Calculated properties

oxygen vacancy in amorphous indium–yttrium oxide (In:Y atomic ratio 5:1) (Fermi level at the conduction band minimum (CBM), statistics over 8 possible electron trap sites) was studied in HSE06 (relaxed in HSE06) (remark: a learned potential made the glass; not checked against measurements), where its proportion of sites with equilibrium charge state +2 equals 88 % and its proportion of sites with equilibrium charge state 0 equals 12 %. Within DFT-r2SCAN, an O vacancy in amorphous Sn-Zn oxide (Sn:Zn = 1:2) (24 sampled sites that can trap electrons, Fermi level at the conduction band minimum) (remark: a learned potential made the glass; not checked against measurements) is found to have a proportion of sites with equilibrium charge state +2 of 62 % and a proportion of sites with equilibrium charge state 0 of 38 %.